Computed values

Q: What does DFT-LDA give for the (001) facet of Ru₂Rh intermetallic in C2/c (10.6 Å thick)?
A: The work function Φ is 5.46 eV.

Q: What does DFT (PBEsol) give for Ge₃Ni₂PdTaTi₂ in Amm2?
A: The calculated energy band gap is 0.00 eV.

Task: estimate the DFT (r2SCAN) result for the (010) surface of In2GaAsSb2 in Imm2 (8.6 Å film).
Answer: work function Φ 4.69 eV

Q: What does DFT (PBE) give for CsRbSnCl₆ (cesium rubidium tin chloride) in F4̄3m?
A: The conduction-band effective mass is 0.63 m₀.